Calculated properties

HSE06 + Boltzmann transport with a constant mean free path predicts that O$_{4}$Pt$_{3}$ in Pm$\bar{3}$n, #223 (after r2SCAN structural relaxation) (remark: the same calculation in r2SCAN missed its lab check) has an ordinary Hall coefficient R$_{0}$ in the weak-field limit at 295 K (negative for electron-like carriers) of 0.977 ×10⁻¹⁰ m³/C. r2SCAN-D4//ωB97X-D3(BJ) gives the gas-phase ion-pair formation e⁻ + BMeF → BF⁺ + CH3⁻ + e⁻ (remark: not checked against measurements) a reaction threshold energy from thermochemistry at 0 K of 13.18 eV. optB88-vdW//r2SCAN+rVV10 predicts that the reaction Ru(cymene)(chd) → Ru(cymene)* + chd* (Ru(cymene)(chd) = (1,3-cyclohexadiene)(p-cymene)ruthenium) at a full inhibitor layer of bis(dimethylamino)dimethylsilane (bound by SiMe2(NMe2)2 → SiC6H17N2* + ½ H2; 1.9 per nm²) on clean Ru(0001) surface (slab cell with a surface area of 1.57 nm²) (remark: not checked against measurements; the inhibitors move aside, over an unknown barrier; the top may be a constrained point on the way into the layer) has an E$_{TS}$ relative to the separated reactants of 3.85 eV and a transition-state destabilization by the inhibitor (positive if raised), inhibited minus uninhibited surface at their respective best sites of 5.91 eV. LAK + Landauer transport gives the fcc Ir(111) / 7 atomic planes of Ta-terminated WC-type TaN(0001) / fcc Ir(111) junction (lowest layer named first, shared in-plane supercell holding 16:13:16 surface cells, peak strain 1.8%, angle between close-packed rows across the lower interface 14°, across the upper 14°, metal on the two sides in twinned orientations) (remark: the same calculation in r2SCAN missed its lab check on sharp joins of pure metals; an idealized interface; tunneling, so only an order of magnitude) a Sharvin-corrected specific resistance of 54.8 fΩ m², an average probability of electron reflection of 99.0 % and a conductance per area from the Landauer formula of 0.01809 ×10¹⁵ S/m².